Simulation summary

According to HSE, FeH2Br5 [P21/m] has a sizes of the largest moments within atomic spheres (Fe) of 3.86 μB and a sizes of the largest moments within atomic spheres (Br) of 0.18 μB.

At the HSE level, Rb3LiMn2Br8 [P-3m1] shows a sizes of the largest moments within atomic spheres (Mn) of 4.37 μB.

At the HSE level, NiTaO(PO4)2 [Pnma] shows a sizes of the largest moments within atomic spheres (Ni) of 1.82 μB and a sizes of the largest moments within atomic spheres (O) of 0.36 μB.

According to HSE, RbKCoCl4 [P21/m] has a sizes of the largest moments within atomic spheres (Co) of 2.58 μB.